Computed values

HSE06 on r²SCAN geometries gives an O atom (bonded to 3 Zn; to 1 In and 3 Zn without the defect; 2.10 Å from the defect) at interstitial H (charge +1; as a hydroxyl; nearest metals Zn at 2.4 Å, In at 2.7 Å, In at 2.9 Å, Zn at 2.9 Å and In at 2.9 Å) in a-InGaZnO4 (remark: such values missed their lab check; a learned potential made the glass; includes a lasting rearrangement of the glass) a C_Q (e²qQ/h) of ¹⁷O of 2.74 MHz.